Sr2Y3N3H4 in I4/mmm was studied in r²SCAN, averaged at 300 K, over all directions, where its mean hole effective mass mh* equals 0.54 m₀. Ag2BeGeS4 in I-4 was studied in r²SCAN, averaged at 300 K, over all directions, where its mean hole effective mass mh* equals 1.45 m₀. NiO2 in C2/m was studied in r²SCAN+U+rVV10, without spin-orbit coupling, averaged at 300 K, over all directions, where its mean hole effective mass mh* equals 6.04 m₀. Within r²SCAN+rVV10, without spin-orbit coupling, averaged at 300 K, over all directions, ZrSnSi2Se6 in P312 is found to have a mean hole effective mass mh* of 0.74 m₀. Within r²SCAN, without spin-orbit coupling, averaged at 300 K, over all directions, In2Se3 in Cm is found to have a mean hole effective mass mh* of 1.25 m₀. Within r²SCAN, averaged at 300 K, over all directions, Hf(CN2)2 in Pn-3m is found to have a mean hole effective mass mh* of 1.25 m₀. BaY6Si3B6O24F2 in P3m1 was studied in r²SCAN, averaged at 300 K, over all directions, where its mean hole effective mass mh* equals 15.12 m₀. GaHf2(CN2)N3 in P-6m2 was studied in r²SCAN, averaged at 300 K, over all directions, where its mean hole effective mass mh* equals 1.51 m₀. Within r²SCAN+rVV10, without spin-orbit coupling, averaged at 300 K, over all directions, PtS2 in Fd-3m is found to have a mean hole effective mass mh* of 2.03 m₀. MgSeO4 in Cmcm was studied in r²SCAN, without spin-orbit coupling, averaged at 300 K, over all directions, where its mean hole effective mass mh* equals 2.39 m₀. Ni2SiO6 in P-31m was studied in r²SCAN, without spin-orbit coupling, averaged at 300 K, over all directions, where its mean hole effective mass mh* equals 2.27 m₀. Hg6CdAs4Br6 in Pa-3 was studied in r²SCAN+rVV10, averaged at 300 K, where its mean hole effective mass mh* equals 2.46 m₀. TlYTe4 in P4/nbm was studied in r²SCAN+rVV10, without spin-orbit coupling, averaged at 300 K, over all directions, where its mean hole effective mass mh* equals 0.37 m₀.